Simulation summary

(110)-oriented Ag4TeSe5 surface (I4/m), slab thickness = 6.2 Å by r2SCAN → γ_surf 0.45 J/m²
Mg3Ag12Al (P4/mmm), neutral Mg vacancy defect (site 2 of 2), 32-atom supercell, referenced to the pure elements by HSE06 (remark: doubtful: it includes the strain energy of another functional's geometry) → ΔEf 1.35 eV
Ga2BP3 (P3m1), neutral B vacancy defect (site 2 of 2), 48 atoms per supercell by HSE06 (remark: doubtful) → calculated largest eigenvalue gap in the neighborhood of the Fermi level 0.279 eV, net magnetic moment of the simulation cell (spin only) 1 Bohr magnetons
Ba2AuInO4 (P4/mmm), Hg substituting for Au, 1 in 4 by r2SCAN → unit-cell edge length a 4.161 angstrom, lattice parameter c 8.673 angstrom, average distance from the dopant site to its 2 nearest neighbors 2.186 angstrom, relative variation of the volume per atom 1.738 %
CdIn4Sb4Se (Cm) by PBEsol → average volume per atom 33.5 Å3/atom
Zr3O (P6_322), F substitutional on O, substituted fraction x = 1/6 by PBEsol → substitution energy E_sub 2.06 eV
Mg4La4N4SO3 (Cm) by PBEsol (remark: doubtful: the cell and its end members may not have kept one structure) → energy of mixing ΔE_mix (reference states: MgLaNO and MgLaNS, both in space group Pmc21) 71.80 meV/atom
(100)-oriented D022 WNi3 surface, slab thickness = 8.9 Å by mBEEF → WF 4.94 eV